{"compound": "GaAs", "space_group": "P42/mnm", "system": "Sn substituting for As, 1 in 16", "method": "hybrid DFT (HSE06)", "remark": "doubtful: the cell isn't fully relaxed", "energy of substitution [eV]": 2.08}